Computed values

formula; case; method; remark; result
the gas-phase reaction SiH3(OH) → SiH2(OH) + H; -; ωB97M(2)//PBE0-D3(BJ); -; reaction enthalpy for bond cleavage at 298 K 389.2 kJ mol⁻¹
gas-phase reaction ScCl3(NH3) → ScCl3 + NH3; -; CCSD(T)//PBE0-D3(BJ); not checked against measurements; reaction enthalpy for bond cleavage at 298 K 160.3 kJ mol⁻¹
gas-phase reaction Sc(hmds)3 → Sc(hmds)2 + hmds; hmds: bis(trimethylsilyl)amido; PBE0-D3(BJ); not checked against measurements; "reaction enthalpy for bond cleavage at 298 K 464.8 kJ mol⁻¹; ΔS_rxn at 298 K and 1 bar 255 J/(mol K)"
gas-phase reaction SiI2 → SiI + I; -; ωB97M-V//PBE0-D3(BJ); -; "reaction enthalpy for bond cleavage at 298 K 265.2 kJ mol⁻¹; ΔG (298 K, 1 bar) 231 kJ mol⁻¹; ΔG (500 K, 1 bar) 207 kJ mol⁻¹; ΔG (700 K, 1 bar) 183 kJ mol⁻¹"
gas-phase reaction Fe(PF3)3 → Fe(PF3)2 + PF3; -; CCSD(T)//PBE0-D3(BJ); the program warned about an electronic state; reaction enthalpy for bond cleavage at 298 K 168.6 kJ mol⁻¹
the gas-phase reaction Ir(EtCp)(chd) → Ir(EtCp) + chd; chd: 1,3-cyclohexadiene; PBE0-D3(BJ); not checked against measurements; "reaction enthalpy for bond cleavage at 298 K 463.8 kJ mol⁻¹; ΔS_rxn at 298 K and 1 bar 228 J/(mol K)"
gas-phase reaction LaCl2(NH2) → LaCl2 + NH2; -; ωB97M(2)//PBE0-D3(BJ); not checked against measurements; reaction enthalpy for bond cleavage at 298 K 416.0 kJ mol⁻¹
gas-phase reaction Ru(chd)(CO)3 → Ru(chd)(CO)2 + CO; chd: 1,3-cyclohexadiene; ωB97M-V//PBE0-D3(BJ); this method missed its lab check; "reaction enthalpy for bond cleavage at 298 K 158.8 kJ mol⁻¹; ΔG (298 K, 1 bar) 110 kJ mol⁻¹; ΔG (500 K, 1 bar) 76 kJ mol⁻¹; ΔG (700 K, 1 bar) 43 kJ mol⁻¹"
gas-phase reaction Hf(NMe2)3(StBu) → Hf(NMe2)3 + StBu; -; CCSD(T)//PBE0-D3(BJ); not checked against measurements; reaction enthalpy for bond cleavage at 298 K 399.9 kJ mol⁻¹
gas-phase reaction Zr(NMe2)3(OH) → Zr(NMe2)2(OH) + NMe2; -; r2SCAN-D4//PBE0-D3(BJ); not checked against measurements; reaction enthalpy for bond cleavage at 298 K 338.1 kJ mol⁻¹
gas-phase reaction YCp3(NHMe2) → YCp3 + HNMe2; -; ωB97M(2)//PBE0-D3(BJ); not checked against measurements; reaction enthalpy for bond cleavage at 298 K 77.9 kJ mol⁻¹
gas-phase reaction ZnMeF → ZnF + Me; -; r2SCAN-D4//PBE0-D3(BJ); the same calculation in ωB97M-V missed its lab check; reaction enthalpy for bond cleavage at 298 K 301.4 kJ mol⁻¹
gas-phase reaction Al(OH)3 → Al(OH)2 + OH; -; ωB97M-V//PBE0-D3(BJ); not checked against measurements; "reaction enthalpy for bond cleavage at 298 K 542.5 kJ mol⁻¹; ΔG (298 K, 1 bar) 495 kJ mol⁻¹; ΔG (500 K, 1 bar) 463 kJ mol⁻¹; ΔG (700 K, 1 bar) 431 kJ mol⁻¹"
gas-phase reaction GeMe(NMe2)3 → GeMe(NMe2)2 + NMe2; -; PBE0-D3(BJ); not checked against measurements; "reaction enthalpy for bond cleavage at 298 K 291.6 kJ mol⁻¹; ΔS_rxn at 298 K and 1 bar 205 J/(mol K)"
the gas-phase reaction SiF(OMe)3 → SiF(OMe)2 + OMe; -; CCSD(T)//PBE0-D3(BJ); not checked against measurements; reaction enthalpy for bond cleavage at 298 K 527.1 kJ mol⁻¹
gas-phase reaction Cr(CO)5(NH3) → Cr(CO)5 + NH3; -; ωB97M(2)//PBE0-D3(BJ); this method missed its lab check; reaction enthalpy for bond cleavage at 298 K 133.0 kJ mol⁻¹
gas-phase reaction TiF4(NHMe2) → TiF4 + HNMe2; -; ωB97M(2)//PBE0-D3(BJ); not checked against measurements; reaction enthalpy for bond cleavage at 298 K 94.7 kJ mol⁻¹
the gas-phase reaction NbF4(NEt2) → NbF4 + NEt2; -; r2SCAN-D4//PBE0-D3(BJ); not checked against measurements; reaction enthalpy for bond cleavage at 298 K 298.4 kJ mol⁻¹
gas-phase reaction RuH2(PF3)4 → RuH2(PF3)3 + PF3; -; r2SCAN-D4//PBE0-D3(BJ); this method missed its lab check; reaction enthalpy for bond cleavage at 298 K 192.8 kJ mol⁻¹
gas-phase reaction In(OH)2 → In(OH) + OH; -; r2SCAN-D4//PBE0-D3(BJ); not checked against measurements; reaction enthalpy for bond cleavage at 298 K 187.4 kJ mol⁻¹
gas-phase reaction GeCl3(Me-amd) → GeCl3 + Me-amd; Me-amd: N,N'-dimethylacetamidinato; ωB97M-V//PBE0-D3(BJ); "not checked against measurements; unsure, as CCSD(T) disagrees"; "reaction enthalpy for bond cleavage at 298 K 318.0 kJ mol⁻¹; ΔG (298 K, 1 bar) 260 kJ mol⁻¹; ΔG (500 K, 1 bar) 219 kJ mol⁻¹; ΔG (700 K, 1 bar) 178 kJ mol⁻¹"
gas-phase reaction GeCl2(PMe3) → GeCl2 + PMe3; -; r2SCAN-D4//PBE0-D3(BJ); not checked against measurements; reaction enthalpy for bond cleavage at 298 K 116.3 kJ mol⁻¹
the gas-phase reaction ZnClI → ZnCl + I; -; PBE0-D3(BJ); -; "reaction enthalpy for bond cleavage at 298 K 310.3 kJ mol⁻¹; ΔS_rxn at 298 K and 1 bar 127 J/(mol K)"
gas-phase reaction Ti(vinyl)4 → Ti(vinyl)3 + vinyl; -; ωB97M-V//PBE0-D3(BJ); not checked against measurements; "reaction enthalpy for bond cleavage at 298 K 243.1 kJ mol⁻¹; ΔG (298 K, 1 bar) 199 kJ mol⁻¹; ΔG (500 K, 1 bar) 166 kJ mol⁻¹; ΔG (700 K, 1 bar) 131 kJ mol⁻¹"
gas-phase reaction Ta(NEt)(NEt2)3 → Ta(NEt)(NEt2)2 + NEt2; -; PBE0-D3(BJ); not checked against measurements; "reaction enthalpy for bond cleavage at 298 K 368.6 kJ mol⁻¹; ΔS_rxn at 298 K and 1 bar 215 J/(mol K)"
gas-phase reaction GeMe2F2 → GeMe2F + F; -; CCSD(T)//PBE0-D3(BJ); -; reaction enthalpy for bond cleavage at 298 K 561.2 kJ mol⁻¹
gas-phase reaction TaEtF4 → TaF4 + Et; -; PBE0-D3(BJ); -; "reaction enthalpy for bond cleavage at 298 K 265.4 kJ mol⁻¹; ΔS_rxn at 298 K and 1 bar 182 J/(mol K)"
gas-phase reaction SnMe3(NEt2) → SnMe3 + NEt2; -; PBE0-D3(BJ); not checked against measurements; "reaction enthalpy for bond cleavage at 298 K 248.1 kJ mol⁻¹; ΔS_rxn at 298 K and 1 bar 187 J/(mol K)"
gas-phase reaction ZrCl2(NMe2)2 → ZrCl(NMe2)2 + Cl; -; ωB97M(2)//PBE0-D3(BJ); not checked against measurements; reaction enthalpy for bond cleavage at 298 K 506.7 kJ mol⁻¹
gas-phase reaction SnEtCl3 → SnEtCl2 + Cl; -; r2SCAN-D4//PBE0-D3(BJ); -; reaction enthalpy for bond cleavage at 298 K 357.1 kJ mol⁻¹
gas-phase reaction Ca(guan)2 → Ca(guan) + guan; guan: N,N'-diisopropyl-2-dimethylamidoguanidinato; ωB97M-V//PBE0-D3(BJ); not checked against measurements; "reaction enthalpy for bond cleavage at 298 K 431.4 kJ mol⁻¹; ΔG (298 K, 1 bar) 366 kJ mol⁻¹; ΔG (500 K, 1 bar) 319 kJ mol⁻¹; ΔG (700 K, 1 bar) 272 kJ mol⁻¹"
the gas-phase reaction AlCl2(NHEt) → AlCl2 + NHEt; -; CCSD(T)//PBE0-D3(BJ); not checked against measurements; reaction enthalpy for bond cleavage at 298 K 421.3 kJ mol⁻¹